Computed values

compound, space group, method, result
KBeP, Pnma, r²SCAN, "bulk-to-shear modulus ratio 1.93; v_l 5.13 km/s; shear wave velocity 2.84 km/s; average sound speed v_avg 3.17 km/s; T_D 333 K; κ_L,min 0.75 W m⁻¹ K⁻¹"
TiPd8Al2, C2/m, r²SCAN, Ti 3d orbital occupancy per atom 2.6; normalized first moment of the occupied Ti 3d projected density of states about E_F -2.41 eV; Pd 4d orbital occupancy per atom 9.3; normalized first moment of the occupied Pd 4d projected density of states about E_F -3.11 eV; Al 3p orbital occupancy per atom 2.1; normalized first moment of the occupied Al 3p projected density of states about E_F -3.92 eV
HfNbRh6, P-6m2, r²SCAN, lightness (L*) 82; a* value -1; b* value -4; C*_ab 4
AsTeSe2, P1, r2SCAN+rVV10, As 4s orbital occupancy per atom 1.8; band center ε_4s − E_VBM of occupied As states -10.79 eV; As 4p orbital occupancy per atom 2.9; Te 5s orbital occupancy per atom 1.9; band center ε_5s − E_VBM of occupied Te states -11.05 eV; Te 5p orbital occupancy per atom 3.9
Sr3CdPtO6, R-3c, r²SCAN, "bulk-to-shear modulus ratio 1.93; v_l 5.26 km/s; shear wave velocity 2.91 km/s; average sound speed v_avg 3.25 km/s; T_D 399 K; κ_L,min 1.1 W m⁻¹ K⁻¹"
Mn3Ga, Fm-3m, r²SCAN, Mn 3d orbital occupancy per atom 5.6; normalized first moment of the occupied Mn 3d projected density of states about E_F -3.46 eV; Ga 4s orbital occupancy per atom 1.4; normalized first moment of the occupied Ga 4s projected density of states about E_F -7.39 eV; Ga 4p orbital occupancy per atom 3.2; normalized first moment of the occupied Ga 4p projected density of states about E_F -3.38 eV
Sr2Pd4Ge3Bi, P-4m2, r²SCAN, wavelength of the reflectance dip 410 nm; R_min at the reflectivity dip 28 %
Au2Zn4Sn, P42/mnm, r²SCAN, lightness (L*) 90; a* value 0.00; b* value 2; C*_ab 2
SrAg3In6, P21/m, r²SCAN, mean Bader atomic volume of strontium 19.5 Å³; mean Bader atomic volume of silver 23.5 Å³; mean Bader atomic volume of indium 25.0 Å³
CaAg4In, F-43m, r²SCAN, interband imaginary permittivity ε″ at 0.5 eV 103; interband imaginary permittivity ε″ at 0.75 eV 13; interband imaginary permittivity ε″ at 1 eV 6.1; interband imaginary permittivity ε″ at 1.25 eV 25; interband imaginary permittivity ε″ at 1.5 eV 38; interband imaginary permittivity ε″ at 2 eV 23
FeSc2VO6, P1, r2SCAN+U, "dE_g/dP -15.3 meV/GPa; computed bandgap volume deformation potential α_V 2.63 eV; computed direct band gap deformation potential ∂E_g,dir/∂ln V 2.61 eV; d(log moment)/d(log volume) 0.18; inverse volume compressibility 172 GPa"
LaAu2O4, C2/c, r²SCAN, E(VB) − E(VB−1) in the spin channel of the valence-band maximum 1.14 eV
KRhO2, R-3m, r²SCAN, average Bader charge of K 0.82 e; average Bader charge of Rh 1.27 e; average Bader charge of O -1.04 e
Mg3Ag2Al, Fd-3m, r²SCAN, volume per atom 19.0 Å^3/atom
HfTi2Nb, P21/m, r²SCAN, nearest-neighbour spacing d(Ti–Ti) 2.77 angstrom; closest Ti–Nb contact distance 2.81 angstrom; closest Hf–Ti contact distance 2.87 angstrom
Na3VO2S2, Pbca, r2SCAN shifted to the HSE06 gap, refractive index at 589 nm for light polarized along a 1.99; n_b(589 nm) 2.14; RI at 589 nm (along c) 2.21
V2CuGa, P4/mmm, r²SCAN, V 3d orbital occupancy per atom 4.0; normalized first moment of the occupied V 3d projected density of states about E_F -1.54 eV; Cu 3d orbital occupancy per atom 9.6; normalized first moment of the occupied Cu 3d projected density of states about E_F -3.37 eV; Ga 4s orbital occupancy per atom 1.2; normalized first moment of the occupied Ga 4s projected density of states about E_F -7.16 eV
In2GaSn, P4/mmm, r²SCAN, electronic density of states at the Fermi level N(E_F) 0.45 per eV per atom
Ni3Rh3Cu, P63/m, r²SCAN, volume per atom 12.3 Å^3/atom
Tl2FeF6, P-1, r2SCAN+U, on-site magnetic moment m_Fe 4.04 μ_B
Sr3Mg2Ag7, R-3m, r²SCAN, Sr 4d projected DOS at the Fermi level (states/eV per Sr atom) 0.84; Ag 4d projected DOS at the Fermi level (states/eV per Ag atom) 0.046
IrPt6Zn, C2/m, r²SCAN, formation energy from the elements -0.12 eV atom⁻¹
CuBSe2, C2/m, r²SCAN, average Bader charge of Cu 0.52 e; average Bader charge of B 0.64 e; average Bader charge of Se -0.58 e
NbRu6Ga5, Cmmm, r²SCAN, closest Ru–Ga contact distance 2.57 angstrom; closest Nb–Ru contact distance 2.65 angstrom